DFT results

Within HSE, K3NbBr2Cl6 in C2/m is found to have a theoretical band-gap energy of 1.89 eV.
Pd15PtZn4 in P4/mmm was studied in r²SCAN, where its interband ε_2 averaged over 800–2500 nm equals 47.
Ca2Pd6As2P3 in I4/mmm was studied in r²SCAN, where its CIE 1976 lightness equals 72, its color coordinate a* equals -3, its b* equals 5 and its CIELAB chroma C* equals 5.
Sc2Pt2CuZn in Ibam was studied in r²SCAN, where its cell volume per atom equals 17.0 Å^3/atom.